First-principles data

compound & space group & theory & result \\
\hline
AlGa$_3$Rh$_4$Y$_2$ & P$\bar{4}$m2, #115 & r2SCAN meta-GGA & resistivity times mean free path along worst axis 21.5 ×10⁻¹⁶ Ω m² \\
As$_2$BaLiRh$_2$ & P$\bar{3}$m1, #164 & r2SCAN meta-GGA & resistivity times mean free path along worst axis 22.6 ×10⁻¹⁶ Ω m² \\
IrMn$_2$Rh$_9$ & P4/mmm, #123 & r2SCAN meta-GGA & resistivity times mean free path along worst axis 14.7 ×10⁻¹⁶ Ω m² \\
P$_2$Sb$_2$TiZr$_3$ & P3m1, #156 & r2SCAN meta-GGA & resistivity times mean free path along worst axis 54.6 ×10⁻¹⁶ Ω m² \\
B$_3$MgPt$_6$ & Cm, #8 & r2SCAN meta-GGA & resistivity times mean free path along worst axis 37.9 ×10⁻¹⁶ Ω m² \\
Ag$_2$AlSn & P4/mmm, #123 & r2SCAN meta-GGA & resistivity times mean free path along worst axis 15.6 ×10⁻¹⁶ Ω m² \\
AlCuNi$_4$ & P$\bar{1}$, #2 & r2SCAN meta-GGA & resistivity times mean free path along worst axis 12.3 ×10⁻¹⁶ Ω m²; spin polarisation of current 62 % \\
CaGaIn$_5$ & P4/mmm, #123 & r2SCAN meta-GGA & resistivity times mean free path along worst axis 14.2 ×10⁻¹⁶ Ω m² \\
Al$_3$MoTi$_2$ & Cmmm, #65 & r2SCAN meta-GGA & resistivity times mean free path along worst axis 15.7 ×10⁻¹⁶ Ω m²; spin polarisation of current 5 % \\
IrRhTi$_2$ & Cmmm, #65 & r2SCAN meta-GGA & resistivity times mean free path along worst axis 8.42 ×10⁻¹⁶ Ω m² \\
CrO$_{12}$Ru$_2$Sr$_6$ & C2/m, #12 & r²SCAN+U & resistivity times mean free path along worst axis 217 ×10⁻¹⁶ Ω m²; spin polarisation of current -100 % \\
Co$_5$Sc$_4$Ta & P4/mmm, #123 & r2SCAN meta-GGA & resistivity times mean free path along worst axis 83.5 ×10⁻¹⁶ Ω m² \\